Cs1 O8 S2 V1 (P-3, #147) by r²SCAN+U → formation energy per atom -2.0 eV atom⁻¹
Cu2 Ga2 Se1 Te3 (C2, #5) by r²SCAN+rVV10 → formation energy per atom -0.4 eV atom⁻¹
As1 Ba2 Mg1 P1 (Cmc21, #36) by r²SCAN+rVV10 → formation energy per atom -1.2 eV atom⁻¹
Ag1 Ba2 O8 P2 (C2/m, #12) by DFT (r2SCAN) → formation energy per atom -2.6 eV atom⁻¹
Ba2Mn3Sb2O2 (I4/mmm) by DFT (r2SCAN) → formation energy per atom -1.5 eV atom⁻¹
Ge1 O6 Sr2 Zr1 (Fm-3m, #225) by DFT (r2SCAN) → formation energy per atom -3.1 eV atom⁻¹
nickel(II) metavanadate (NiV2O6) (C2/c, #15) by r²SCAN+U → formation energy per atom -2.1 eV atom⁻¹
potassium metatitanate (K2TiO3) (Cmcm, #63) by DFT (r2SCAN) → formation energy per atom -2.7 eV atom⁻¹ [observed: formation enthalpy = -1610 kJ/mol]
HfTi2Sb (Cmcm) by DFT (r2SCAN) → formation energy per atom -0.5 eV atom⁻¹
lutetium molybdate (Lu2Mo3O12) (C2/c, #15) by DFT (r2SCAN) → formation energy per atom -2.7 eV atom⁻¹
TlAs2O6 (P-31m) by DFT (r2SCAN) → formation energy per atom -1.2 eV atom⁻¹
Cu2 Ga1 In1 Se2 Te2 (C2, #5) by r²SCAN+rVV10 → formation energy per atom -0.4 eV atom⁻¹
europium aluminium borate (EuAl3(BO3)4) (C2, #5) by DFT (r2SCAN) → formation energy per atom -3.0 eV atom⁻¹
Lu1 Rb1 S2 (R-3m, #166) by r²SCAN+rVV10 → formation energy per atom -2.1 eV atom⁻¹
La3 O6 Sc1 (R-3, #148) by DFT (r2SCAN) → formation energy per atom -3.7 eV atom⁻¹
Cr3 Na1 O8 (C2/m, #12) by r²SCAN+U → formation energy per atom -1.9 eV atom⁻¹
simmonsite (Na2LiAlF6) by DFT (r2SCAN) → formation energy per atom -3.4 eV atom⁻¹
γ′-gallium monoselenide by r²SCAN+rVV10 → formation energy per atom -0.7 eV atom⁻¹ [observed: GaSe (phase not stated): formation enthalpy = -38 kcal/mol (298 K)]
Ba2ZnSi2O7 (C2/c) by DFT (r2SCAN) → formation energy per atom -3.0 eV atom⁻¹
In2 Mg1 S2 Se2 (R-3m, #166) by r²SCAN+rVV10 → formation energy per atom -1.0 eV atom⁻¹
B2 Cl1 La1 O4 (P-1, #2) by DFT (r2SCAN) → formation energy per atom -3.0 eV atom⁻¹
chalcopyrite Ga2AsP by DFT (r2SCAN) → formation energy per atom -0.5 eV atom⁻¹
B1 Na1 O8 S2 (P2/c, #13) by DFT (r2SCAN) → formation energy per atom -1.8 eV atom⁻¹
Ag3 Ge5 P6 (I-43m, #217) by DFT (r2SCAN) → formation energy per atom -0.1 eV atom⁻¹
Ag2 As1 Bi1 Se4 (Imma, #74) by DFT (r2SCAN) → formation energy per atom -0.2 eV atom⁻¹
F4 Mn1 Na1 (P21/c, #14) by r²SCAN+U → formation energy per atom -2.9 eV atom⁻¹
CdI2-type MgI2 (P-3m1) by r²SCAN+rVV10 → formation energy per atom -1.2 eV atom⁻¹ [observed: formation enthalpy = -366.94 kJ/mol, or -1.2677 eV/atom (single crystal, 298.15 K, solution calorimetry)]
H4 Mg1 N12 P6 (Cmce, #64) by DFT (r2SCAN) → formation energy per atom -0.6 eV atom⁻¹
Cu1 Ni2 O6 Sb1 (R3, #146) by r²SCAN+U → formation energy per atom -1.2 eV atom⁻¹
gamma-molybdenum monocarbide by DFT (r2SCAN) → formation energy per atom -0.2 eV atom⁻¹ [observed: formation enthalpy = -8.4 kJ/mol (simple hexagonal, 298 K)]
Cd1 Mg30 O32 Zn1 (P4/mmm, #123) by DFT (r2SCAN) → formation energy per atom -2.9 eV atom⁻¹
La2NiTiO6 (P21/c) by r²SCAN+U → formation energy per atom -3.2 eV atom⁻¹